| Formula | Space group | Case | Method | Remark | Net spin on the atom (in its Voronoi cell) [electrons] |
|---|---|---|---|---|---|
| 4H-SiC | P63mc | Be on Si's site, 4H polytype, charge -1, spin 1/2, on the hexagonal site of Si, about Cs symmetry, nucleus: Si with 4 C at 1.85 to 1.90 Å, 1.85 Å from the atom with the most spin, mean of 2 alike | DD-PBE0 on HSE06 geometries | - | 0.006 |
| alpha-Al₂O₃ | - | Hf-Cl pair (Hf(Al)–Cl(O)), charge +1, spin 1/2, about C1 symmetry, nucleus: Hf with 5 O at 2.00 to 2.22 Å and 1 Cl at 2.37 Å, part of the defect and with the most spin | r²SCAN on HSE06 geometries | - | 0.622 |
| polar orthorhombic HfO₂ | Pca2₁, #29 | Ta-C pair (Ta(Hf)–C(O)), charge 0, spin 1/2, on the O site with 3 Hf at a mean 2.10 Å, about C1 symmetry, nucleus: Ta with 1 C at 1.96 Å and 6 O at 2.04 to 2.25 Å, part of the defect, 1.96 Å from the atom with the most spin | PBEsol on HSE06 geometries | this charge is never the stable one; the electron may be partly the host's own | 0.081 |
| diamond cubic Si | Fd-3m | interstitial Co, charge 0, spin 1/2, about D3d symmetry, nucleus: Si with 4 Si at 2.35 to 2.36 Å, 3.55 Å from the atom with the most spin, mean of 6 alike | PBEsol on HSE06 geometries | not HSE06's ground state; another electronic state than HSE06's; not a gapped ground state in this method | 0.003 |